Computed values

r2SCAN predicts that Ca2LaRuO6 (Cmc2_1) (remark: the magnetic order is undecided) has a maximum on-site magnetic moment of 0.44 Bohr magnetons, a μ_0M_s of 0.08 T and an energy of the lowest non-ferromagnetic order relative to the ferromagnetic state of 0.0 meV per magnetic atom.
a learned potential (on structures that it relaxed and DFT didn't) gives Na2S (P-62m) (ion: Na, by: vacancy, directions: 1) a Na vacancy migration barrier from a machine-learned potential of 0.12 eV.
PET-OMat, harmonic, on a structure that the potential relaxed and DFT didn't predicts that Na2FePtO4(OH) (C2/m) has a minimum optical mode frequency at Γ from a machine-learning force field (MLFF, imaginary modes negative) of 73 1/cm, a highest Γ-point phonon frequency without LO-TO splitting (machine-learning potential) of 3456 1/cm, a minimum phonon frequency over cell-doubling q-points with a machine-learned interatomic potential (negative values denote imaginary frequencies) of 33 1/cm, a largest imaginary phonon frequency from a machine-learning potential (given as negative, 0 if none) of 0 1/cm, an upper limit of the phonon spectrum predicted by an ML potential of 3461 1/cm and a MLIP-predicted mean phonon wavenumber of 459 1/cm.
HSE06 predicts that TlSn2IrS6 (C2/m) has a calculated Eg of 1.87 eV.
r2SCAN gives ordered Mg0.25Zn0.75Se (Pmn2_1) a magnetic moment per atom of 0.00 μ_B/atom.
r2SCAN gives Ag2FeGeSe4 (Pmn2_1) a ρ of 5.53 g cm⁻³, an energy above the convex hull of competing phases of 16 meV atom⁻¹ and a cohesive energy (E_coh) of 3.32 eV atom⁻¹.
r2SCAN+rVV10 predicts that NiTcCl6 (R-3) has a calculated minimum direct energy gap of 1.39 eV.
r2SCAN+U predicts that SrBiMnFeO6 (R3) has an E_f of -2.04 eV atom⁻¹.
r2SCAN predicts that LiCoGe (P-3m1) has a calculated Eg of 0.00 eV.
r2SCAN+U predicts that K4V7SbO20 (Pc) has a volume per atom of 15.0 A^3/atom.
r2SCAN predicts that LaRhAsO (P4/nmm) has a ρ of 7.56 g cm⁻³, an energy above the convex hull of competing phases of -99 meV atom⁻¹, a cohesive energy (E_coh) of 5.93 eV atom⁻¹ and a Fermi-level density of states of 0.35 per eV per atom.
HSE06 predicts that NaBe2AlTe4 (Pc) has a calculated Eg of 2.53 eV.
r2SCAN gives LaHfN3 (Pmmn) an E_f of -1.31 eV atom⁻¹.
r2SCAN+U predicts that SrCrAcO4 (I4mm) has an E_AFM − EFM at the same geometry of -79.9 meV per magnetic atom, a change in E_AFM − EFM per 1% volume expansion of 3.79 meV per magnetic atom, a ferromagnetic moment size normalised to that in the antiparallel configuration of 1.01, a (V_↑↑ − V_↑↓)/V_↑↓ of 0.41 %, a relative reduction in EFM − E_AFM at ΔV/V = +1% of 4.7 % and an E(FM) − E(AFM) with both orders on one fixed structure of 80 meV per magnetic atom.
HSE06 predicts that Li2Mg2GeO5 (P2_1) has a calculated minimum direct energy gap of 5.39 eV.
r2SCAN+U gives Na2V5O10 (P1) an E_f of -2.40 eV atom⁻¹.
r2SCAN gives RbPF6 (P63mc) a volume per atom of 18.6 A^3/atom.
r2SCAN+rVV10 gives Ag5Fe3Ga2S10 (Pm) a volume per atom of 20.8 A^3/atom.
r2SCAN+rVV10 gives Ba2LuBiO6 (Fm-3m) a ρ of 8.16 g cm⁻³ and a cohesive energy (E_coh) of 5.62 eV atom⁻¹.
r2SCAN+rVV10 gives CsSbS2 (Pbcn) an E_f of -0.85 eV atom⁻¹.
r2SCANh predicts that NaLi2As (Fm-3m) has a magnetic moment per atom of 0.00 μ_B/atom.
PBEsol+DMFT at 600 K, paramagnetic gives CaCu2O3 (Cmmm) (double counting: following, kelvin: 600) a largest PM-state long-lived site magnetic moment along one axis calculated with DMFT of 0.8 Bohr magnetons and a largest single-axis instantaneous local moment from dynamical mean-field theory of 0.92 Bohr magnetons.
r2SCAN+U+rVV10 gives SrMn2O4 (P2/c) a magnetic moment per atom of 0.00 μ_B/atom.
r2SCAN gives VMoCo2 (Fm-3m) a maximum on-site magnetic moment of 1.67 Bohr magnetons, a μ_0M_s of 1.07 T, a modulus of the electron spin polarization P(EF) of 69 % and an energy of the lowest non-ferromagnetic order relative to the ferromagnetic state of 38.3 meV per magnetic atom.